{"compound": "the aqueous conversion of C3H3O4⁻ (singlet, closed by a hydrogen bond from an acidic OH to another of its oxygens, protonated at carboxyl O) to C3H3O4⁻ (singlet, protonated at carboxyl O)", "system": "ligand, in any protonation state: malonate", "method": "ωB97M-V/SMD//B3LYP-D4 with 12 explicit outer waters and a learned potential's vibrations", "remark": "not checked against measurements; unsure by about 10 kJ/mol; a structure keeps a stray imaginary mode", "standard Gibbs energy change at 25 °C [kJ/mol]": 4.0}
{"compound": "the aqueous conversion of [Cd(H3SiO4)(H2O)5]⁺ (octahedral, singlet, ligand bound by 1 O, protonated at O ×3) to [Cd(H3SiO4)(H2O)4]⁺ (trigonal bipyramidal, singlet, ligand bound by 1 O, protonated at O ×3)", "system": "balanced by liquid water; ligand, in any protonation state: silicate", "method": "PBE0-D3(BJ)/SMD//B3LYP-D4 with no outer waters", "remark": "not checked against measurements", "standard Gibbs energy change at 25 °C [kJ/mol]": 4.7}
{"compound": "the aqueous conversion of [Sn(C5H7O2)(OH)3(H2O)] (distorted octahedral, singlet, ligand bound by 2 carbonyl O) to [Sn(C5H7O2)(OH)3] (trigonal bipyramidal, singlet, ligand bound by 2 carbonyl O)", "system": "balanced by liquid water; ligand, in any protonation state: acetylacetonate", "method": "PBE0-D3(BJ)/SMD//B3LYP-D4 with no outer waters", "remark": "not checked against measurements", "standard Gibbs energy change at 25 °C [kJ/mol]": 10.8}
{"compound": "aqueous conversion of [Ni(SO4)2(H2O)4]²⁻ (octahedral, triplet, ligand bound by 2 sulfuryl O) to [Ni(SO4)2(H2O)3]²⁻ (octahedral, triplet, ligand bound by 3 sulfuryl O)", "system": "balanced by liquid water; ligand, in any protonation state: sulfate", "method": "LC-ωPBE-D3(BJ)/SMD//B3LYP-D4 with no outer waters", "remark": "not checked against measurements", "standard Gibbs energy change at 25 °C [kJ/mol]": 8.2}
{"compound": "the aqueous conversion of [Co(C2H3N3)(H2O)5]²⁺ (octahedral, quartet, ligand bound by 1 ring N, protonated at ring N) to [Co(C2H3N3)(H2O)4]²⁺ (trigonal bipyramidal, quartet, ligand bound by 1 ring N, protonated at ring N)", "system": "balanced by liquid water; ligand, in any protonation state: 1,2,3-triazole", "method": "PBE0-D3(BJ)/SMD//B3LYP-D4 with no outer waters", "remark": "not checked against measurements", "standard Gibbs energy change at 25 °C [kJ/mol]": 15.6}
{"compound": "the aqueous conversion of [Hf(HO2)2(OH)2(H2O)2] (distorted pentagonal bipyramidal, singlet, ligand bound by 2 O and 1 OH, protonated at O and coordinated O) to [Hf(HO2)2(OH)2(H2O)] (pentagonal bipyramidal, singlet, ligand bound by 2 O and 2 OH, protonated at coordinated O ×2)", "system": "balanced by liquid water; ligand, in any protonation state: peroxide", "method": "PBE0-D3(BJ)/SMD//B3LYP-D4 with no outer waters", "remark": "not checked against measurements", "standard Gibbs energy change at 25 °C [kJ/mol]": -7.2}
{"compound": "aqueous conversion of [Pb(NH2OH)(H2O)5]²⁺ (distorted pentagonal pyramidal, singlet, ligand bound by 1 O on N, protonated at amine N) to [Pb(NH2OH)(H2O)3]²⁺ (seesaw, singlet, ligand bound by 1 O on N, protonated at amine N)", "system": "balanced by liquid water; ligand, in any protonation state: hydroxylamine", "method": "LC-ωPBE-D3(BJ)/SMD//B3LYP-D4 with no outer waters", "remark": "not checked against measurements", "standard Gibbs energy change at 25 °C [kJ/mol]": -18.0}
{"compound": "aqueous conversion of [Zn(C3H3O4)(H2O)5]⁺ (octahedral, singlet, ligand bound by 1 carboxyl O, protonated at carboxyl O) to [Zn(C3H3O4)(H2O)4]⁺ (trigonal bipyramidal, singlet, ligand bound by 1 carboxyl O, protonated at carboxyl O)", "system": "balanced by liquid water; ligand, in any protonation state: malonate", "method": "ωB97M-V/SMD//B3LYP-D4 with no outer waters", "remark": "not checked against measurements", "standard Gibbs energy change at 25 °C [kJ/mol]": 7.7}
{"compound": "aqueous conversion of [Cu(C3H2O4)2(H2O)]²⁻ (square pyramidal, doublet, ligand bound by 4 carboxyl O) to [Cu(C3H2O4)2(H2O)2]²⁻ (square pyramidal, doublet, ligand bound by 3 carboxyl O)", "system": "balanced by liquid water; ligand, in any protonation state: malonate", "method": "r2SCAN-D4/SMD//B3LYP-D4 with no outer waters", "remark": "not checked against measurements", "standard Gibbs energy change at 25 °C [kJ/mol]": 19.8}
{"compound": "aqueous conversion of [Cd(C2H2N3)(H2O)5]⁺ (octahedral, singlet, ligand bound by 1 ring N) to [Cd(C2H3N3)(OH)(H2O)3]⁺ (trigonal bipyramidal, singlet, ligand bound by 1 ring N, protonated at ring N)", "system": "balanced by liquid water; ligand, in any protonation state: 1,2,4-triazole", "method": "LC-ωPBE-D3(BJ)/SMD//B3LYP-D4 with no outer waters", "remark": "not checked against measurements", "standard Gibbs energy change at 25 °C [kJ/mol]": 6.3}
{"compound": "aqueous conversion of [In(H3SiO4)2(H2O)4]⁺ (octahedral, singlet, ligand bound by 2 O, protonated at O ×6) to [In(H3SiO4)2(H2O)5]⁺ (pentagonal bipyramidal, singlet, ligand bound by 2 O, protonated at O ×6)", "system": "balanced by liquid water; ligand, in any protonation state: silicate", "method": "ωB97M-V/SMD//B3LYP-D4 with 12 explicit outer waters and a learned potential's vibrations", "remark": "not checked against measurements; unsure by about 10 kJ/mol", "standard Gibbs energy change at 25 °C [kJ/mol]": 31.0}
{"compound": "aqueous conversion of [CuF(H2O)5]⁺ (octahedral, doublet) to [CuF(H2O)4]⁺ (square pyramidal, doublet)", "system": "balanced by liquid water", "method": "r2SCAN-D4/SMD//B3LYP-D4 with no outer waters", "remark": "not checked against measurements", "standard Gibbs energy change at 25 °C [kJ/mol]": 2.1}
{"compound": "aqueous conversion of [Ru(NO3)(OH)(H2O)4] (octahedral, singlet, ligand bound by 1 O) to [Ru(NO3)(OH)(H2O)3] (octahedral, singlet, ligand bound by 2 O)", "system": "balanced by liquid water; ligand, in any protonation state: nitrate", "method": "ωB97M-V/SMD//B3LYP-D4 with no outer waters", "remark": "not checked against measurements", "standard Gibbs energy change at 25 °C [kJ/mol]": 5.5}
{"compound": "aqueous conversion of [Co(OH)4(H2O)2]⁻ (octahedral, singlet) to [Co(OH)4(H2O)]⁻ (trigonal bipyramidal, quintet)", "system": "balanced by liquid water", "method": "LC-ωPBE-D3(BJ)/SMD//B3LYP-D4 with no outer waters", "remark": "not checked against measurements", "standard Gibbs energy change at 25 °C [kJ/mol]": -36.1}
{"compound": "aqueous conversion of [Zr(NH3)(OH)2(H2O)5]²⁺ (dodecahedral, singlet) to [Zr(NH3)(OH)2(H2O)3]²⁺ (octahedral, singlet)", "system": "balanced by liquid water", "method": "ωB97M-V/SMD//B3LYP-D4 with 12 explicit outer waters and a learned potential's vibrations", "remark": "not checked against measurements; unsure by about 10 kJ/mol", "standard Gibbs energy change at 25 °C [kJ/mol]": 1.0}
{"compound": "aqueous conversion of [Fe(NH3)3(OH)(H2O)]⁺ (trigonal bipyramidal, quintet) to [Fe(NH3)3(OH)]⁺ (tetrahedral, quintet)", "system": "balanced by liquid water", "method": "LC-ωPBE-D3(BJ)/SMD//B3LYP-D4 with no outer waters", "remark": "not checked against measurements", "standard Gibbs energy change at 25 °C [kJ/mol]": -5.1}
{"compound": "aqueous conversion of [Pb(C2H6O7P2)(H2O)3] (roughly square pyramidal, singlet, ligand bound by 2 phosphoryl O, protonated at alcohol O and phosphoryl O ×2) to [Pb(C2H6O7P2)(H2O)] (trigonal pyramidal, singlet, ligand bound by 2 phosphoryl O, protonated at alcohol O and phosphoryl O ×2)", "system": "balanced by liquid water; ligand, in any protonation state: 1-hydroxyethane-1,1-diphosphonate", "method": "ωB97M-V/SMD//B3LYP-D4 with no outer waters", "remark": "not checked against measurements", "standard Gibbs energy change at 25 °C [kJ/mol]": -11.0}
{"compound": "the aqueous conversion of [Ti(C2H3O2)(OH)3(H2O)] (distorted octahedral, singlet, ligand bound by 2 carboxyl O) to [Ti(C2H3O2)(OH)3(H2O)2] (octahedral, singlet, ligand bound by 1 carboxyl O)", "system": "balanced by liquid water; ligand, in any protonation state: acetate", "method": "PBE0-D3(BJ)/SMD//B3LYP-D4 with no outer waters", "remark": "not checked against measurements", "standard Gibbs energy change at 25 °C [kJ/mol]": 13.6}
{"compound": "aqueous conversion of [AsO(OH)3] (tetrahedral, singlet) to [As(OH)5] (trigonal bipyramidal, singlet)", "system": "balanced by liquid water", "method": "LC-ωPBE-D3(BJ)/SMD//B3LYP-D4 with no outer waters", "remark": "not checked against measurements", "standard Gibbs energy change at 25 °C [kJ/mol]": 19.2}
{"compound": "the aqueous conversion of [In(C6H5O2)(H2O)5]²⁺ (octahedral, singlet, ligand bound by 1 phenolic O, protonated at phenolic O) to [In(C6H5O2)(H2O)4]²⁺ (octahedral, singlet, ligand bound by 1 phenolic O and 1 phenolic OH, protonated at coordinated phenolic O)", "system": "balanced by liquid water; ligand, in any protonation state: catecholate", "method": "ωB97M-V/SMD//B3LYP-D4 with 12 explicit outer waters and a learned potential's vibrations", "remark": "not checked against measurements; unsure by about 10 kJ/mol", "standard Gibbs energy change at 25 °C [kJ/mol]": 2.0}
{"compound": "the aqueous conversion of [Ni(HO2)3(H2O)3]⁻ (octahedral, triplet, ligand bound by 3 O, protonated at O ×3) to [Ni(HO2)3(H2O)2]⁻ (square pyramidal, triplet, ligand bound by 3 O, protonated at O ×3)", "system": "balanced by liquid water; ligand, in any protonation state: peroxide", "method": "PBE0-D3(BJ)/SMD//B3LYP-D4 with no outer waters", "remark": "not checked against measurements", "standard Gibbs energy change at 25 °C [kJ/mol]": 11.0}
{"compound": "aqueous conversion of [Co(HPO4)(H2O)5]⁺ (octahedral, singlet, ligand bound by 1 phosphoryl O, protonated at phosphoryl O) to [Co(H2PO4)(OH)(H2O)4]⁺ (octahedral, singlet, ligand bound by 1 phosphoryl O, protonated at phosphoryl O ×2)", "system": "balanced by liquid water; ligand, in any protonation state: phosphate", "method": "PBE0-D3(BJ)/SMD//B3LYP-D4 with no outer waters", "remark": "not checked against measurements", "standard Gibbs energy change at 25 °C [kJ/mol]": -8.5}
{"compound": "the aqueous conversion of [MoO3(C2H3O2)(C2H4O2)]⁻ (distorted octahedral, singlet, ligand bound by 3 carboxyl O, protonated at carboxyl O) to [MoO2(C2H3O2)2(OH)(H2O)]⁻ (octahedral, singlet, ligand bound by 2 carboxyl O)", "system": "balanced by liquid water; ligand, in any protonation state: acetate", "method": "PBE0-D3(BJ)/SMD//B3LYP-D4 with no outer waters", "remark": "not checked against measurements", "standard Gibbs energy change at 25 °C [kJ/mol]": 11.6}
{"compound": "aqueous conversion of [La(OH)(H2O)7]²⁺ (dodecahedral, singlet) to [La(OH)(H2O)7]²⁺ (square antiprismatic, singlet)", "method": "ωB97M-V/SMD//B3LYP-D4 with 12 explicit outer waters and a learned potential's vibrations", "remark": "not checked against measurements; unsure by about 10 kJ/mol", "standard Gibbs energy change at 25 °C [kJ/mol]": 22.0}
{"compound": "aqueous conversion of [Si(H2SiO4)(OH)3]⁻ (tetrahedral, singlet, ligand bound by 1 O, protonated at O ×2) to [Si(H3SiO4)(OH)4]⁻ (trigonal bipyramidal, singlet, ligand bound by 1 O, protonated at O ×3)", "system": "balanced by liquid water; ligand, in any protonation state: silicate", "method": "LC-ωPBE-D3(BJ)/SMD//B3LYP-D4 with no outer waters", "remark": "not checked against measurements", "standard Gibbs energy change at 25 °C [kJ/mol]": 16.9}
{"compound": "the aqueous conversion of [Ca(C5H7O2)(H2O)5]⁺ (pentagonal bipyramidal, singlet, ligand bound by 2 carbonyl O) to [Ca(C5H7O2)(H2O)6]⁺ (square antiprismatic, singlet, ligand bound by 2 carbonyl O)", "system": "balanced by liquid water; ligand, in any protonation state: acetylacetonate", "method": "ωB97M-V/SMD//B3LYP-D4 with 12 explicit outer waters and a learned potential's vibrations", "remark": "not checked against measurements; unsure by about 10 kJ/mol", "standard Gibbs energy change at 25 °C [kJ/mol]": 3.0}
{"compound": "aqueous conversion of [Y(OH)4(H2O)2]⁻ (distorted octahedral, singlet) to [Y(OH)4(H2O)]⁻ (trigonal bipyramidal, singlet)", "system": "balanced by liquid water", "method": "r2SCAN-D4/SMD//B3LYP-D4 with no outer waters", "remark": "not checked against measurements", "standard Gibbs energy change at 25 °C [kJ/mol]": -5.6}
{"compound": "aqueous conversion of [ZnF3(H2O)2]⁻ (trigonal bipyramidal, singlet) to [ZnF3(H2O)]⁻ (tetrahedral, singlet)", "system": "balanced by liquid water", "method": "r2SCAN-D4/SMD//B3LYP-D4 with no outer waters", "remark": "not checked against measurements", "standard Gibbs energy change at 25 °C [kJ/mol]": -7.2}
{"compound": "aqueous conversion of [Ni(C2H4NO2)(OH)(H2O)3] (octahedral, triplet, ligand bound by 1 amine N and 1 carboxyl O) to [Ni(C2H4NO2)(OH)(H2O)2] (square pyramidal, triplet, ligand bound by 1 amine N and 1 carboxyl O)", "system": "balanced by liquid water; ligand, in any protonation state: glycinate", "method": "ωB97M-V/SMD//B3LYP-D4 with no outer waters", "remark": "not checked against measurements", "standard Gibbs energy change at 25 °C [kJ/mol]": 5.9}
{"compound": "aqueous conversion of [Fe(C3H2O4)(H2O)4] (octahedral, quintet, ligand bound by 2 carboxyl O) to [Fe(C3H2O4)(H2O)3] (trigonal bipyramidal, quintet, ligand bound by 2 carboxyl O)", "system": "balanced by liquid water; ligand, in any protonation state: malonate", "method": "r2SCAN-D4/SMD//B3LYP-D4 with no outer waters", "remark": "not checked against measurements", "standard Gibbs energy change at 25 °C [kJ/mol]": 7.3}
{"compound": "aqueous conversion of [MoO3(C2H4NO2)(H2O)]⁻ (distorted octahedral, singlet, ligand bound by 1 amine N and 1 carboxyl O) to [MoO3(C2H4NO2)]⁻ (trigonal bipyramidal, singlet, ligand bound by 1 amine N and 1 carboxyl O)", "system": "balanced by liquid water; ligand, in any protonation state: glycinate", "method": "PBE0-D3(BJ)/SMD//B3LYP-D4 with no outer waters", "remark": "not checked against measurements", "standard Gibbs energy change at 25 °C [kJ/mol]": -11.7}
{"compound": "aqueous conversion of [Al(C6H4NO2)(H2O)4]²⁺ (octahedral, singlet, ligand bound by 1 carboxyl O and 1 ring N) to [Al(C6H5NO2)(OH)(H2O)4]²⁺ (octahedral, singlet, ligand bound by 1 carboxyl O, protonated at ring N)", "system": "balanced by liquid water; ligand, in any protonation state: picolinate", "method": "ωB97M-V/SMD//B3LYP-D4 with 12 explicit outer waters and a learned potential's vibrations", "remark": "not checked against measurements; unsure by about 10 kJ/mol", "standard Gibbs energy change at 25 °C [kJ/mol]": 22.0}